1. near-interface O vacancy in a-SiO2/β-Ga2O3(-201), site in the amorphous SiO2 film, 4.2 Å off interface 2, CN = 2 (Si): r²SCAN (remark: one site in one model; shallow levels aren't counted) stable charge with the Fermi level at the VBM of β-Ga2O3 2 e, stable charge with the Fermi level at the CBM of β-Ga2O3 0.00 e